Simulation summary

When MoCl5 adsorbed on bare Mo(110) (1.12 nm² cell, gas at 10 Pa) is calculated with transition-state theory on rev-vdW-DF2//r2SCAN+rVV10 (remark: this method missed its lab check on desorption; a lower, reacted state exists; its electronic state is in doubt), the log10 of the equilibrium fractional coverage by the intact molecule, ignoring reactions (250 °C) is 0.0.
When SiH2I2* → SiHI2* + H* on the Si-terminated tetragonal MoSi2(112) surface is calculated with r2SCAN+rVV10//rev-vdW-DF2 (remark: not checked against measurements), the reaction energy (each species adsorbed separately) is -1.36 eV.